| formula | symmetry | case | method | remark | smallest-magnitude principal value of the ³¹P hyperfine tensor [MHz] | ³¹P hyperfine parameter A<sub>yy</sub> (principal value of intermediate magnitude) [MHz] | largest-magnitude principal value of the ³¹P hyperfine tensor [MHz] |
|---|---|---|---|---|---|---|---|
| zincblende gallium(III) phosphide | F-43m | silicon incorporated on the gallium sublattice neighboring a missing phosphorus atom, charge +1, spin 1/2, about Cs symmetry, nucleus: P with 1 Si at 2.29 Å and 3 Ga at 2.39 Å, 2.29 Å from the atom with the most spin, mean of 2 alike | HSE | this charge is never the stable one; the isotropic part lacks core polarization | 49.4 | 53.0 | 99.0 |